DFT results

| compound | symmetry | case | functional | remark | result |
|---|---|---|---|---|---|
| Si (silicon) | - | tantalum at an interstitial site, defect conc. 1E20/cm3, q = +2, 3 unpaired e⁻, excl. free-carrier scattering | r2SCAN + T-matrix and Boltzmann transport | this method missed its lab check on dopants that give free carriers; leaves out scattering by the defect's spin or reorientation | average phonon-defect scattering rate at 1 THz 1.3 ns⁻¹; average phonon-defect scattering rate at 1.5 THz 9.1 ns⁻¹; average phonon-defect scattering rate at 2 THz 48 ns⁻¹; average phonon-defect scattering rate at 3 THz 330 ns⁻¹; average phonon-defect scattering rate at 4 THz 170 ns⁻¹; average phonon-defect scattering rate at 6 THz 180 ns⁻¹ |
| β-gallium oxide | - | zinc at an interstitial site, [defect] = 1×10²⁰ cm⁻³, q = +2, ignoring scattering from mobile carriers | HSE06 (partly with r2SCAN force constants) + T-matrix and Boltzmann transport | the same calculation in r2SCAN missed its lab check on dopants that give free carriers; the defect's scattering is probably a little low; the longest shear waves are probably too slow | average phonon-defect scattering rate at 1 THz 1.6 ns⁻¹ |
| ZnInGaO4 (indium gallium zinc oxide) | R3m, No. 160 | silver-on-indium substitution, ordered structure, neutral charge state, 2 unpaired electrons, defect concentration 1×10²⁰ cm⁻³ | HSE06 (partly with r2SCAN force constants) + T-matrix and Boltzmann transport | the same calculation in r2SCAN missed its lab check; leaves out scattering by the defect's spin or reorientation; the change in the bonds probably reaches beyond the atoms calculated; the real, disordered material conducts heat much less well | average phonon-defect scattering rate at 0.5 THz 0.0099 ns⁻¹; average phonon-defect scattering rate at 1 THz 0.16 ns⁻¹; average phonon-defect scattering rate at 1.5 THz 0.97 ns⁻¹; average phonon-defect scattering rate at 2 THz 2.4 ns⁻¹; average phonon-defect scattering rate at 3 THz 56 ns⁻¹; average phonon-defect scattering rate at 4 THz 11 ns⁻¹ |